Computed values

| Formula | Space group | System | Functional | Remark | Result |
|---|---|---|---|---|---|
| BaCaS2O8 | R-3 | - | RPA@r2SCAN | - | formation energy per atom -2.41 eV/atom |
| Hg3CdSe4 | R3m | - | CAM-B3LYP | - | calculated electronic band gap 2.18 eV |
| Zr5TiN6 | P-6m2 | - | MS-PBEl | - | average DOS within approximately ±0.4 eV of the Fermi level 0.288 states/eV per atom |
| Na2In2SiGe3O12 | P1 | - | PBEsol | - | volume per atom 12.4 Å³ per atom |
| Lu3O4Br | P4/mmm | on the lattice of La3O4Br | optB86b-vdW | - | calculated E_g (direct) 2.231 eV |
| HgPb3S3Se | R3m | - | LDA | without LO-TO splitting | highest Γ-point phonon frequency 228 cm⁻¹ |
| Ag2CdI4 | I-42m | - | HISS | - | calculated E_g (direct) 3.398 eV |
| FrLi3S2 | P-3m1 | -2% biaxial strain in the (10-10) plane | r2SCAN+D4+SOC | - | strain energy per atom 1.019 meV/atom; mean in-plane stress σ_∥ (positive = tensile) -0.259 GPa |